Simulation summary

formula, system, functional, length of the new Al-N bond in the product [Å]
(0001) face of β-Si₃N₄ bearing 6.0 NH₂ and 6.0 NH per 100 Å², "reaction N-H* + Al(iBu)3 → N-Al(iBu)2* + isobutane (first ligand exchange), simulation cell of area 1.50 nm²", r²SCAN+rVV10, 1.78